Calculated properties

formula & symmetry & case & method & result \\
\hline
ZnNi2Ga & P4/mmm & - & PET-OMat-S (machine-learned potential) & arithmetic mean of the Voigt and Reuss shear moduli 53.76 GPa; isotropic Young's modulus in the Voigt–Reuss–Hill (VRH) scheme 144.3 GPa; C11 225.9 GPa; C12 89.52 GPa; C13 141.8 GPa; C33 172.4 GPa \\
orthorhombic Pt$_{5}$GeSi$_{3}$ & Amm2 & in the Pt$_{5}$PdSi$_{3}$ lattice & PBEsol & density of electronic states g(E) within roughly 0.2 eV on either side of the Fermi level 0.373 states/eV per atom \\